Compound  Space group  Theory  ΔH<sub>f</sub> [eV per atom]
cubic Fr<sub>2</sub>CeCuCl<sub>6</sub> (francium cerium copper chloride)  Fm-3m  r²SCAN+U  -2.1